When MnGa₂O₄ (Fd-3m, cubic) (temperature: 300, grain: 50, mass of: Ga, mass: 114.8) is calculated with Boltzmann equation in PET-OMat, on a structure that the potential relaxed and DFT didn't, with Ga's mass set to 114.8, the average lattice thermal conductivity at 300 K from the Boltzmann transport equation (machine-learned potential, mass of one element changed) is 11.32 W m⁻¹ K⁻¹, the largest principal value of the MLIP-BTE lattice thermal conductivity tensor at 300 K after mass substitution on one element is 11.32 W m⁻¹ K⁻¹, the lowest directional κL at 300 K from the phonon Boltzmann transport equation using a machine-learning interatomic potential, with one element's mass modified is 11.32 W m⁻¹ K⁻¹, the lattice thermal conductivity anisotropy ratio κ_max/κ_min at 300 K (BTE, machine-learned potential, one element's mass changed) is 1.00, the directionally averaged lattice thermal conductivity of the isotopically pure crystal at 300 K from the Boltzmann transport equation using a machine-learned interatomic potential, with a modified mass for one element is 11.41 W m⁻¹ K⁻¹ and the MLIP-BTE average phonon linewidth normalized by frequency at 300 K with mass substitution on one element is 2.36 %.

We ran Boltzmann equation in PET-MAD, on a structure that the potential relaxed and DFT didn't, with Pt's mass set to 106.4 on Y₂Pt₂O₇ (Fd-3m, cubic) (temperature: 300, grain: 50, mass of: Pt, mass: 106.4) and found that its average lattice thermal conductivity at 300 K from the Boltzmann transport equation (machine-learned potential, mass of one element changed) is 19.16 W m⁻¹ K⁻¹, its largest principal value of the MLIP-BTE lattice thermal conductivity tensor at 300 K after mass substitution on one element is 19.16 W m⁻¹ K⁻¹, its lowest directional κL at 300 K from the phonon Boltzmann transport equation using a machine-learning interatomic potential, with one element's mass modified is 19.16 W m⁻¹ K⁻¹, its lattice thermal conductivity anisotropy ratio κ_max/κ_min at 300 K (BTE, machine-learned potential, one element's mass changed) is 1.00, its directionally averaged lattice thermal conductivity of the isotopically pure crystal at 300 K from the Boltzmann transport equation using a machine-learned interatomic potential, with a modified mass for one element is 19.19 W m⁻¹ K⁻¹ and its MLIP-BTE average phonon linewidth normalized by frequency at 300 K with mass substitution on one element is 1.21 %.

We ran Boltzmann equation in PET-MAD, on a structure that the potential relaxed and DFT didn't, with As's mass set to 121.8 on TaAsO₅ (P-1, triclinic) (temperature: 300, mass of: As, mass: 121.8) and found that its average lattice thermal conductivity at 300 K from the Boltzmann transport equation (machine-learned potential, mass of one element changed) is 14.66 W m⁻¹ K⁻¹, its largest principal value of the MLIP-BTE lattice thermal conductivity tensor at 300 K after mass substitution on one element is 19.25 W m⁻¹ K⁻¹, its lowest directional κL at 300 K from the phonon Boltzmann transport equation using a machine-learning interatomic potential, with one element's mass modified is 11.02 W m⁻¹ K⁻¹, its lattice thermal conductivity anisotropy ratio κ_max/κ_min at 300 K (BTE, machine-learned potential, one element's mass changed) is 1.75, its directionally averaged lattice thermal conductivity of the isotopically pure crystal at 300 K from the Boltzmann transport equation using a machine-learned interatomic potential, with a modified mass for one element is 14.67 W m⁻¹ K⁻¹ and its MLIP-BTE average phonon linewidth normalized by frequency at 300 K with mass substitution on one element is 1.00 %.

We ran Boltzmann equation in PET-MAD, on a structure that the potential relaxed and DFT didn't, with Cd's mass set to 200.6 on CdAs₂ (Pna2₁, orthorhombic) (temperature: 300, mass of: Cd, mass: 200.6) and found that its average lattice thermal conductivity at 300 K from the Boltzmann transport equation (machine-learned potential, mass of one element changed) is 3.10 W m⁻¹ K⁻¹, its largest principal value of the MLIP-BTE lattice thermal conductivity tensor at 300 K after mass substitution on one element is 3.42 W m⁻¹ K⁻¹, its lowest directional κL at 300 K from the phonon Boltzmann transport equation using a machine-learning interatomic potential, with one element's mass modified is 2.82 W m⁻¹ K⁻¹, its lattice thermal conductivity anisotropy ratio κ_max/κ_min at 300 K (BTE, machine-learned potential, one element's mass changed) is 1.21, its directionally averaged lattice thermal conductivity of the isotopically pure crystal at 300 K from the Boltzmann transport equation using a machine-learned interatomic potential, with a modified mass for one element is 3.14 W m⁻¹ K⁻¹ and its MLIP-BTE average phonon linewidth normalized by frequency at 300 K with mass substitution on one element is 1.57 %.

We ran Boltzmann equation in PET-MAD, on a structure that the potential relaxed and DFT didn't, with Pt's mass set to 106.4 on CuPtO2 (Pmna) (temperature: 300, mass of: Pt, mass: 106.4) and found that its average lattice thermal conductivity at 300 K from the Boltzmann transport equation (machine-learned potential, mass of one element changed) is 26.06 W m⁻¹ K⁻¹, its largest principal value of the MLIP-BTE lattice thermal conductivity tensor at 300 K after mass substitution on one element is 30.47 W m⁻¹ K⁻¹, its lowest directional κL at 300 K from the phonon Boltzmann transport equation using a machine-learning interatomic potential, with one element's mass modified is 21.88 W m⁻¹ K⁻¹, its lattice thermal conductivity anisotropy ratio κ_max/κ_min at 300 K (BTE, machine-learned potential, one element's mass changed) is 1.39, its directionally averaged lattice thermal conductivity of the isotopically pure crystal at 300 K from the Boltzmann transport equation using a machine-learned interatomic potential, with a modified mass for one element is 26.48 W m⁻¹ K⁻¹ and its MLIP-BTE average phonon linewidth normalized by frequency at 300 K with mass substitution on one element is 1.05 %.

When ordered Cs₀.₅Na₀.₅MoO₂ (R-3m, rhombohedral) (temperature: 300, mass of: Cs, mass: 39.0) is calculated with Boltzmann equation in PET-OMat, on a structure that the potential relaxed and DFT didn't, with Cs's mass set to 39, the average lattice thermal conductivity at 300 K from the Boltzmann transport equation (machine-learned potential, mass of one element changed) is 5.56 W m⁻¹ K⁻¹, the directionally averaged lattice thermal conductivity of the isotopically pure crystal at 300 K from the Boltzmann transport equation using a machine-learned interatomic potential, with a modified mass for one element is 5.65 W m⁻¹ K⁻¹, the MLIP-BTE average phonon linewidth normalized by frequency at 300 K with mass substitution on one element is 4.96 %, the off-diagonal share of the phonon thermal conductivity at 300 K (BTE, machine-learned force field, mass of one atomic species changed) is 4.88 %, the proportion of heat-carrying phonon scattering due to 4-phonon interactions at 300 K (Peierls-Boltzmann equation, machine-learning force field, one element assigned a different mass) is 12.5 % and the phonon mean free path at 50% cumulative lattice thermal conductivity at 300 K (BTE, machine-learning potential, one element's mass changed) is 7.5 nm.

We ran Boltzmann equation in PET-MAD, on a structure that the potential relaxed and DFT didn't, with Ta's mass set to 92.9 on TaBO₄ (I4₁/amd, tetragonal) (temperature: 300, mass of: Ta, mass: 92.9) and found that its average lattice thermal conductivity at 300 K from the Boltzmann transport equation (machine-learned potential, mass of one element changed) is 41.99 W m⁻¹ K⁻¹, its largest principal value of the MLIP-BTE lattice thermal conductivity tensor at 300 K after mass substitution on one element is 50.52 W m⁻¹ K⁻¹, its lowest directional κL at 300 K from the phonon Boltzmann transport equation using a machine-learning interatomic potential, with one element's mass modified is 37.72 W m⁻¹ K⁻¹, its lattice thermal conductivity anisotropy ratio κ_max/κ_min at 300 K (BTE, machine-learned potential, one element's mass changed) is 1.34, its directionally averaged lattice thermal conductivity of the isotopically pure crystal at 300 K from the Boltzmann transport equation using a machine-learned interatomic potential, with a modified mass for one element is 42.20 W m⁻¹ K⁻¹ and its MLIP-BTE average phonon linewidth normalized by frequency at 300 K with mass substitution on one element is 0.66 %.

When ordered Ga₀.₅Al₀.₅N (I-42d, tetragonal) (temperature: 300, mass of: Al, mass: 65.4) is calculated with Boltzmann equation in PET-MAD, on a structure that the potential relaxed and DFT didn't, with Al's mass set to 65.4, the average lattice thermal conductivity at 300 K from the Boltzmann transport equation (machine-learned potential, mass of one element changed) is 166.03 W m⁻¹ K⁻¹, the largest principal value of the MLIP-BTE lattice thermal conductivity tensor at 300 K after mass substitution on one element is 171.60 W m⁻¹ K⁻¹, the lowest directional κL at 300 K from the phonon Boltzmann transport equation using a machine-learning interatomic potential, with one element's mass modified is 154.88 W m⁻¹ K⁻¹, the lattice thermal conductivity anisotropy ratio κ_max/κ_min at 300 K (BTE, machine-learned potential, one element's mass changed) is 1.11, the directionally averaged lattice thermal conductivity of the isotopically pure crystal at 300 K from the Boltzmann transport equation using a machine-learned interatomic potential, with a modified mass for one element is 192.97 W m⁻¹ K⁻¹ and the MLIP-BTE average phonon linewidth normalized by frequency at 300 K with mass substitution on one element is 0.22 %.

When Na₄Cu₂O₃ (Cmcm, orthorhombic) (temperature: 300, mass of: Na, mass: 39.1) is calculated with Boltzmann equation in PET-MAD, on a structure that the potential relaxed and DFT didn't, with Na's mass set to 39.1, the average lattice thermal conductivity at 300 K from the Boltzmann transport equation (machine-learned potential, mass of one element changed) is 3.48 W m⁻¹ K⁻¹, the largest principal value of the MLIP-BTE lattice thermal conductivity tensor at 300 K after mass substitution on one element is 3.91 W m⁻¹ K⁻¹, the lowest directional κL at 300 K from the phonon Boltzmann transport equation using a machine-learning interatomic potential, with one element's mass modified is 3.03 W m⁻¹ K⁻¹, the lattice thermal conductivity anisotropy ratio κ_max/κ_min at 300 K (BTE, machine-learned potential, one element's mass changed) is 1.29, the directionally averaged lattice thermal conductivity of the isotopically pure crystal at 300 K from the Boltzmann transport equation using a machine-learned interatomic potential, with a modified mass for one element is 3.49 W m⁻¹ K⁻¹ and the MLIP-BTE average phonon linewidth normalized by frequency at 300 K with mass substitution on one element is 2.85 %.

When MgAlSbTe (R3m) (temperature: 300, mass of: Mg, mass: 112.4) is calculated with Boltzmann equation in PET-MAD, on a structure that the potential relaxed and DFT didn't, with Mg's mass set to 112.4, the average lattice thermal conductivity at 300 K from the Boltzmann transport equation (machine-learned potential, mass of one element changed) is 12.05 W m⁻¹ K⁻¹, the largest principal value of the MLIP-BTE lattice thermal conductivity tensor at 300 K after mass substitution on one element is 13.46 W m⁻¹ K⁻¹, the lowest directional κL at 300 K from the phonon Boltzmann transport equation using a machine-learning interatomic potential, with one element's mass modified is 9.22 W m⁻¹ K⁻¹, the lattice thermal conductivity anisotropy ratio κ_max/κ_min at 300 K (BTE, machine-learned potential, one element's mass changed) is 1.46, the directionally averaged lattice thermal conductivity of the isotopically pure crystal at 300 K from the Boltzmann transport equation using a machine-learned interatomic potential, with a modified mass for one element is 12.61 W m⁻¹ K⁻¹ and the MLIP-BTE average phonon linewidth normalized by frequency at 300 K with mass substitution on one element is 0.60 %.

We ran Boltzmann equation in PET-MAD, on a structure that the potential relaxed and DFT didn't, with Ca's mass set to 173 on Li₂CaS₂ (P-3m1, trigonal) (temperature: 300, mass of: Ca, mass: 173.0) and found that its average lattice thermal conductivity at 300 K from the Boltzmann transport equation (machine-learned potential, mass of one element changed) is 6.42 W m⁻¹ K⁻¹, its largest principal value of the MLIP-BTE lattice thermal conductivity tensor at 300 K after mass substitution on one element is 6.73 W m⁻¹ K⁻¹, its lowest directional κL at 300 K from the phonon Boltzmann transport equation using a machine-learning interatomic potential, with one element's mass modified is 5.80 W m⁻¹ K⁻¹, its lattice thermal conductivity anisotropy ratio κ_max/κ_min at 300 K (BTE, machine-learned potential, one element's mass changed) is 1.16, its directionally averaged lattice thermal conductivity of the isotopically pure crystal at 300 K from the Boltzmann transport equation using a machine-learned interatomic potential, with a modified mass for one element is 6.60 W m⁻¹ K⁻¹ and its MLIP-BTE average phonon linewidth normalized by frequency at 300 K with mass substitution on one element is 1.87 %.

When MgGa₂O₄ (R3m, rhombohedral) (temperature: 300, mass of: Mg, mass: 112.4) is calculated with Boltzmann equation in PET-MAD, on a structure that the potential relaxed and DFT didn't, with Mg's mass set to 112.4, the average lattice thermal conductivity at 300 K from the Boltzmann transport equation (machine-learned potential, mass of one element changed) is 14.76 W m⁻¹ K⁻¹, the directionally averaged lattice thermal conductivity of the isotopically pure crystal at 300 K from the Boltzmann transport equation using a machine-learned interatomic potential, with a modified mass for one element is 15.36 W m⁻¹ K⁻¹, the MLIP-BTE average phonon linewidth normalized by frequency at 300 K with mass substitution on one element is 1.50 %, the off-diagonal share of the phonon thermal conductivity at 300 K (BTE, machine-learned force field, mass of one atomic species changed) is 4.00 %, the proportion of heat-carrying phonon scattering due to 4-phonon interactions at 300 K (Peierls-Boltzmann equation, machine-learning force field, one element assigned a different mass) is 4.0 % and the phonon mean free path at 50% cumulative lattice thermal conductivity at 300 K (BTE, machine-learning potential, one element's mass changed) is 119.5 nm.

We ran Boltzmann equation in PET-MAD, on a structure that the potential relaxed and DFT didn't, with Pt's mass set to 58.7 on YPtSb (F-43m, cubic) (temperature: 300, mass of: Pt, mass: 58.7) and found that its average lattice thermal conductivity at 300 K from the Boltzmann transport equation (machine-learned potential, mass of one element changed) is 7.18 W m⁻¹ K⁻¹, its largest principal value of the MLIP-BTE lattice thermal conductivity tensor at 300 K after mass substitution on one element is 7.18 W m⁻¹ K⁻¹, its lowest directional κL at 300 K from the phonon Boltzmann transport equation using a machine-learning interatomic potential, with one element's mass modified is 7.18 W m⁻¹ K⁻¹, its lattice thermal conductivity anisotropy ratio κ_max/κ_min at 300 K (BTE, machine-learned potential, one element's mass changed) is 1.00, its directionally averaged lattice thermal conductivity of the isotopically pure crystal at 300 K from the Boltzmann transport equation using a machine-learned interatomic potential, with a modified mass for one element is 7.21 W m⁻¹ K⁻¹ and its MLIP-BTE average phonon linewidth normalized by frequency at 300 K with mass substitution on one element is 1.35 %.

We ran Boltzmann equation in PET-MAD, on a structure that the potential relaxed and DFT didn't, with As's mass set to 209 on La3AsO3 (C2/m) (temperature: 300, mass of: As, mass: 209.0) and found that its average lattice thermal conductivity at 300 K from the Boltzmann transport equation (machine-learned potential, mass of one element changed) is 3.69 W m⁻¹ K⁻¹, its largest principal value of the MLIP-BTE lattice thermal conductivity tensor at 300 K after mass substitution on one element is 5.90 W m⁻¹ K⁻¹, its lowest directional κL at 300 K from the phonon Boltzmann transport equation using a machine-learning interatomic potential, with one element's mass modified is 2.19 W m⁻¹ K⁻¹, its lattice thermal conductivity anisotropy ratio κ_max/κ_min at 300 K (BTE, machine-learned potential, one element's mass changed) is 2.70, its directionally averaged lattice thermal conductivity of the isotopically pure crystal at 300 K from the Boltzmann transport equation using a machine-learned interatomic potential, with a modified mass for one element is 3.69 W m⁻¹ K⁻¹ and its MLIP-BTE average phonon linewidth normalized by frequency at 300 K with mass substitution on one element is 2.19 %.

We ran Boltzmann equation in PET-MAD, on a structure that the potential relaxed and DFT didn't, with Na's mass set to 39.1 on NaYMg4Se6 (P-3m1) (temperature: 300, mass of: Na, mass: 39.1) and found that its average lattice thermal conductivity at 300 K from the Boltzmann transport equation (machine-learned potential, mass of one element changed) is 5.80 W m⁻¹ K⁻¹, its largest principal value of the MLIP-BTE lattice thermal conductivity tensor at 300 K after mass substitution on one element is 7.48 W m⁻¹ K⁻¹, its lowest directional κL at 300 K from the phonon Boltzmann transport equation using a machine-learning interatomic potential, with one element's mass modified is 2.45 W m⁻¹ K⁻¹, its lattice thermal conductivity anisotropy ratio κ_max/κ_min at 300 K (BTE, machine-learned potential, one element's mass changed) is 3.05, its directionally averaged lattice thermal conductivity of the isotopically pure crystal at 300 K from the Boltzmann transport equation using a machine-learned interatomic potential, with a modified mass for one element is 6.10 W m⁻¹ K⁻¹ and its MLIP-BTE average phonon linewidth normalized by frequency at 300 K with mass substitution on one element is 1.20 %.

When Y₂GeO₅ (C2/m, monoclinic) (temperature: 300, mass of: Ge, mass: 195.0) is calculated with Boltzmann equation in PET-MAD, on a structure that the potential relaxed and DFT didn't, with Ge's mass set to 195, the average lattice thermal conductivity at 300 K from the Boltzmann transport equation (machine-learned potential, mass of one element changed) is 10.67 W m⁻¹ K⁻¹, the largest principal value of the MLIP-BTE lattice thermal conductivity tensor at 300 K after mass substitution on one element is 13.72 W m⁻¹ K⁻¹, the lowest directional κL at 300 K from the phonon Boltzmann transport equation using a machine-learning interatomic potential, with one element's mass modified is 7.00 W m⁻¹ K⁻¹, the lattice thermal conductivity anisotropy ratio κ_max/κ_min at 300 K (BTE, machine-learned potential, one element's mass changed) is 1.96, the directionally averaged lattice thermal conductivity of the isotopically pure crystal at 300 K from the Boltzmann transport equation using a machine-learned interatomic potential, with a modified mass for one element is 10.94 W m⁻¹ K⁻¹ and the MLIP-BTE average phonon linewidth normalized by frequency at 300 K with mass substitution on one element is 1.72 %.